4H-SiC, complex of a magnesium-for-silicon substitution and oxygen in an interstitial position, 4H polytype, charge -2, on the Si site with 4 C at 1.88 to 1.89 Å and the C site with 4 Si at 1.88 to 1.90 Å, atom: Mg with 1 O at 1.89 Å and 4 C at 2.06 to 2.18 Å, part of the defect by r²SCAN ΔSCF (remark: such values missed their lab check, which had only other elements; the frozen core may make Mg's shifts 10 to 20% too large) => Mg 2p BE shift referenced to the magnesium-on-silicon defect with charge -2 0.23 eV, Mg 2p initial-state CLS vs. Mg_Si (q = -2) 0.16 eV, final-state relaxation contribution to the Mg 2p BE shift (reference: Mg on the Si sublattice at charge -2) 0.07 eV